First-principles data

With anisotropic Eliashberg theory in PBEsol, we obtain for intermetallic LaSn₂ in Cmmm, No. 65 a Tc (aniso. Eliashberg) of 0.8 K.
Calculations on YFeC (yttrium iron carbide) in P4₂/mmc, No. 131 with r²SCAN yield a maximum local magnetic moment of 2.14 μB, a μ0M of 0.00 T, an abs(P(EF)) of 0.0 % and an E(lowest non-FM order) − E(FM) of -209 meV per magnetic atom.
With r²SCAN, we obtain for intermetallic NaLu₂Au₃ in P4/mmm, No. 123 a magnetic moment per atom of 0.00 μ_B/atom.
Calculations on RbKCu2H4 in C2 with r²SCAN yield a magnetic moment per atom of 0.00 μ_B/atom.
With HSE, we obtain for RbTaWN4 in Pc a theoretical bandgap of 2.48 eV.
With r²SCAN, we obtain for Heusler GaMnRu₂ a maximum local magnetic moment of 3.02 μB, a μ0M of 0.00 T, an abs(P(EF)) of 0.0 % and an E(lowest non-FM order) − E(FM) of -46.5 meV per magnetic atom.
With r²SCAN, we obtain for Tl2Sb2TeSe3 in Cm a density ρ of 6.98 g cm⁻³, an E_hull (compound itself excluded from the hull) of 9 meV/atom and an E_coh of 2.74 eV/atom.
With a learned potential, Reuss's bound at 300 K, on a structure that the potential relaxed and DFT didn't, we obtain for Sc₃P (scandium phosphide) in Pnma, No. 62 a Reuss bulk modulus at 300 K from a machine-learning interatomic potential of 76.5 GPa.
Calculations on PrNi₅As₃ (praseodymium nickel arsenide) in Cmcm, No. 63 with a learned potential, Reuss's bound at 300 K, on a structure that the potential relaxed and DFT didn't yield a Reuss bulk modulus at 300 K from a machine-learning interatomic potential of 141.8 GPa.
Calculations on YHSe in P-6m2 with r²SCAN yield a density ρ of 5.61 g cm⁻³, an E_hull (compound itself excluded from the hull) of -89 meV/atom and an E_coh of 4.66 eV/atom.
Calculations on the (331) surface of HgPo in Fm-3m with r2SCAN+rVV10 yield a work function φ of 4.81 eV.
In experiments on ThS (Fm-3m), the band gap is 0 eV (a metal, no gap). With r2SCAN+rVV10, we obtain for ThS (thorium sulfide) in Fm-3m, No. 225 a theoretical bandgap of 0.00 eV.